First-principles data

| Formula | Symmetry | Case | Functional | Result |
|---|---|---|---|---|
| Ge₂Pt₃SiTi₃(100) | I-4m2 | 8.4 Å film | PBEsol | valence band maximum below the vacuum level 4.4 eV |
| c-boron phosphide(110) | - | 9.6 Å film | PBE | average distance from each atom to its closest neighbor 1.933 Å; geometric slab thickness excluding atomic radii 8.304 Å; shortest nearest-neighbor distance 1.894 Å |